DFT results

Crystal; Method; Interband part of Im ε(ω) at a photon energy of 0.5 eV; Interband part of Im ε(ω) at a photon energy of 0.75 eV; Interband part of Im ε(ω) at a photon energy of 1 eV; Interband part of Im ε(ω) at a photon energy of 1.25 eV; Interband part of Im ε(ω) at a photon energy of 1.5 eV; Interband part of Im ε(ω) at a photon energy of 2 eV
L12 Mn3Ir; r2SCAN meta-GGA; 22; 24; 19; 26; 40; 33